When the In0.1875Al0.125Ga0.6875As/In0.4375Ga0.5625As0.4375P0.5625 heterojunction grown on GaAs(001) is calculated with HSE06 + SOC, the CBM of the second layer relative to the first layer is 0.0131 eV, the VBM of the first layer relative to the second layer is 0.197 eV, the theoretical band gap of the first layer is 1.23 eV and the theoretical band gap of the second layer is 1.44 eV.
We ran HSE06 + SOC on InAs/GaAs0.0625Sb0.9375 on GaSb(001) and found that its CBM of the second layer relative to the first layer is 0.783 eV, its VBM of the first layer relative to the second layer is -0.546 eV, its theoretical band gap of the first layer is 0.263 eV and its theoretical band gap of the second layer is 0.500 eV.
When the Ge/In0.25Al0.75As0.75P0.25 heterojunction grown on Ge(110) is calculated with HSE06 + SOC (remark: this method failed a lab check: barrier for electrons), the CBM of the second layer relative to the first layer is 0.0391 eV.
When the ZnCdSe (Zn content 12.5%)/CdMgSe (Cd content 68.75%) heterojunction grown on GaSb(110) is calculated with HSE06 + SOC, the CBM of the second layer relative to the first layer is 0.296 eV, the VBM of the first layer relative to the second layer is 0.206 eV, the theoretical band gap of the first layer is 1.40 eV and the theoretical band gap of the second layer is 1.90 eV.
When SrSnO3/SrTiO3 on SrSn0.5Ti0.5O3(001) is calculated with a dielectric-dependent hybrid + SOC (remark: this method failed a lab check: barrier for electrons), the CBM of the second layer relative to the first layer is -0.183 eV.
We ran HSE06 + SOC on the AlGaSb (Al content 62.5%)/AlGaSb (Al content 50%) heterojunction grown on AlSb(001) and found that its CBM of the second layer relative to the first layer is -0.0647 eV, its VBM of the first layer relative to the second layer is -0.0641 eV, its theoretical band gap of the first layer is 1.29 eV and its theoretical band gap of the second layer is 1.16 eV.
We ran HSE06 + SOC on the InGaP (In content 50%)/In0.5Al0.25Ga0.25As0.625P0.375 heterojunction grown on In0.5Al0.25Ga0.25As0.625P0.375(001) and found that its CBM of the second layer relative to the first layer is -0.135 eV, its VBM of the first layer relative to the second layer is -0.0501 eV, its theoretical band gap of the first layer is 1.62 eV and its theoretical band gap of the second layer is 1.43 eV.
When Hg0.375Cd0.625S0.4375Te0.5625/Zn0.1875Cd0.8125Se0.8125Te0.1875 on Hg0.4375Zn0.5625Te(001) is calculated with HSE06 + SOC, the CBM of the second layer relative to the first layer is 0.270 eV, the VBM of the first layer relative to the second layer is 0.267 eV, the theoretical band gap of the first layer is 0.658 eV and the theoretical band gap of the second layer is 1.19 eV.
We ran HSE06 + SOC on the AlGaN (Al content 18.75%)/GaN heterojunction grown on GaN(0001) and found that its CBM of the second layer relative to the first layer is -0.211 eV, its theoretical band gap of the first layer is 3.57 eV and its theoretical band gap of the second layer is 3.22 eV.
We ran HSE06 + SOC on the InAlSb (In content 81.25%)/InSb heterojunction grown on InSb(110) and found that its CBM of the second layer relative to the first layer is -0.143 eV, its VBM of the first layer relative to the second layer is -0.0549 eV, its theoretical band gap of the first layer is 0.275 eV and its theoretical band gap of the second layer is 0.0771 eV.
We ran HSE06 + SOC on Al0.3125Ga0.6875As0.125Sb0.875/AlAs0.4375Sb0.5625 on InAs(001) and found that its CBM of the second layer relative to the first layer is -0.00861 eV, its VBM of the first layer relative to the second layer is 0.427 eV, its theoretical band gap of the first layer is 0.918 eV and its theoretical band gap of the second layer is 1.34 eV.
We ran HSE06 + SOC on the AlGaN (Al content 43.75%)/InAlN (In content 6.25%) heterojunction grown on AlN(0001) and found that its CBM of the second layer relative to the first layer is 0.431 eV, its theoretical band gap of the first layer is 4.26 eV and its theoretical band gap of the second layer is 4.97 eV.